First-principles data

Calculations on monoclinic NiRhTe4 (P2/m, No. 10) with r2SCAN+rVV10 yield an exfoliation energy per unit area of 39.5 meV/Å², an E_exfol/atom of 175 meV atom⁻¹, a monolayer density of states at the Fermi level of 0.33 per eV per atom, a single-layer work function Φ of 5.02 eV and a monolayer thickness excluding van der Waals radii of 2.95 Å.
Calculations on orthorhombic C8H24Cl4N2Pb(100) (Cmc2_1, No. 36) (terminated by H over 2 H, C and C, from the bulk band edges) with HSE yield a VBM depth below vacuum of 5.83 eV.